Calculated properties

gaseous HfCl2Br, name: bromodichlorohafnium; binary-encounter-Bethe (BEB) theory on Hartree-Fock orbitals with an ωB97M-V threshold (remark: not checked against measurements; Hartree-Fock's electronic state may differ from DFT's); maximum total electron-impact ionization cross section 13.8 Å²; incident electron energy at maximum ionization cross section 67 eV
gaseous InMe2(OMe), name: methoxodimethylindium; binary-encounter-Bethe (BEB) theory on Hartree-Fock orbitals with an ωB97M-V threshold (remark: not checked against measurements); maximum total electron-impact ionization cross section 14.5 Å²; incident electron energy at maximum ionization cross section 79 eV
gaseous Au(CO), name: carbonylgold; binary-encounter-Bethe (BEB) theory on Hartree-Fock orbitals with an ωB97M-V threshold (remark: not checked against measurements; Hartree-Fock's electronic state may differ from DFT's); maximum total electron-impact ionization cross section 8.38 Å²; incident electron energy at maximum ionization cross section 82 eV
gaseous RuF(OH), name: fluoro(hydroxo)ruthenium; binary-encounter-Bethe (BEB) theory on Hartree-Fock orbitals with an ωB97M-V threshold (remark: not checked against measurements; Hartree-Fock's electronic state may differ from DFT's); maximum total electron-impact ionization cross section 7.29 Å²; incident electron energy at maximum ionization cross section 98 eV
gaseous VMe3, name: trimethylvanadium; binary-encounter-Bethe (BEB) theory on Hartree-Fock orbitals with an ωB97M-V threshold (remark: not checked against measurements; Hartree-Fock's electronic state may differ from DFT's); maximum total electron-impact ionization cross section 13.4 Å²; incident electron energy at maximum ionization cross section 72 eV
gaseous IrO(OH), name: hydroxooxoiridium; binary-encounter-Bethe (BEB) theory on Hartree-Fock orbitals with an ωB97M-V threshold (remark: not checked against measurements; Hartree-Fock's electronic state may differ from DFT's); maximum total electron-impact ionization cross section 7.93 Å²; incident electron energy at maximum ionization cross section 89 eV
gaseous CH2Br2, name: dibromomethane; binary-encounter-Bethe (BEB) theory on Hartree-Fock orbitals with an ωB97M-V threshold (remark: not checked against measurements); maximum total electron-impact ionization cross section 10.4 Å²; incident electron energy at maximum ionization cross section 65 eV
gaseous AlH3(NHMe2), name: (dimethylamine)trihydridoaluminium; binary-encounter-Bethe (BEB) theory on Hartree-Fock orbitals with an ωB97M-V threshold (remark: not checked against measurements); maximum total electron-impact ionization cross section 12.2 Å²; incident electron energy at maximum ionization cross section 67 eV
gaseous Ti(NEtMe)2, name: bis(ethylmethylamido)titanium; binary-encounter-Bethe (BEB) theory on Hartree-Fock orbitals with an ωB97M-V threshold (remark: not checked against measurements; Hartree-Fock's electronic state may differ from DFT's); maximum total electron-impact ionization cross section 25.0 Å²; incident electron energy at maximum ionization cross section 75 eV
gaseous SiH2(OEt), name: ethoxodihydridosilicon; binary-encounter-Bethe (BEB) theory on Hartree-Fock orbitals with an ωB97M-V threshold (remark: not checked against measurements); maximum total electron-impact ionization cross section 10.5 Å²; incident electron energy at maximum ionization cross section 74 eV
gaseous Mg(NH2)(NEtMe), name: amido(ethylmethylamido)magnesium; binary-encounter-Bethe (BEB) theory on Hartree-Fock orbitals with an ωB97M-V threshold (remark: not checked against measurements); maximum total electron-impact ionization cross section 16.1 Å²; incident electron energy at maximum ionization cross section 72 eV
gaseous BMe2(OtBu), name: (tert-butoxy)dimethylborane; binary-encounter-Bethe (BEB) theory on Hartree-Fock orbitals with an ωB97M-V threshold (remark: not checked against measurements); maximum total electron-impact ionization cross section 19.2 Å²; incident electron energy at maximum ionization cross section 78 eV
gaseous Cu(OH)(dmap), name: (1-dimethylamino-2-propoxo)(hydroxo)copper; binary-encounter-Bethe (BEB) theory on Hartree-Fock orbitals with an ωB97M-V threshold (remark: not checked against measurements; Hartree-Fock's electronic state may differ from DFT's); maximum total electron-impact ionization cross section 19.8 Å²; incident electron energy at maximum ionization cross section 89 eV
gaseous Ta(NtBu)(NEt2)2, name: (tert-butylimido)bis(diethylamido)tantalum; binary-encounter-Bethe (BEB) theory on Hartree-Fock orbitals with an ωB97M-V threshold (remark: not checked against measurements; Hartree-Fock's electronic state may differ from DFT's); maximum total electron-impact ionization cross section 43.0 Å²; incident electron energy at maximum ionization cross section 75 eV
gaseous nOctSH, name: 1-octanethiol; binary-encounter-Bethe (BEB) theory on Hartree-Fock orbitals with an ωB97M-V threshold; maximum total electron-impact ionization cross section 24.7 Å²
gaseous C2F5Br, name: bromopentafluoroethane; binary-encounter-Bethe (BEB) theory on Hartree-Fock orbitals with an ωB97M-V threshold (remark: not checked against measurements); maximum total electron-impact ionization cross section 10.5 Å²; incident electron energy at maximum ionization cross section 104 eV